Simulation summary

## YbCuW2O8 [#13], at 600 kelvin
r²SCAN results
frequency at which the normalised accumulated lattice thermal conductivity for 100 nm crystallites reaches 50%: 53 cm⁻¹
frequency at which the normalised accumulated lattice thermal conductivity for 100 nm crystallites reaches 90%: 302 cm⁻¹

## LaGa3(BO3)4 [#155], p-type transport
r2SCAN with spin–orbit coupling results
remark: The holes are so heavy that they may hop rather than move in bands, which the calculation assumes
maximum power factor divided by relaxation time at 300 K: 14 ×10¹⁰ W/(m K² s)
maximum power factor divided by relaxation time at 600 K: 15 ×10¹⁰ W/(m K² s)
maximum power factor divided by relaxation time at 900 K: 13 ×10¹⁰ W/(m K² s)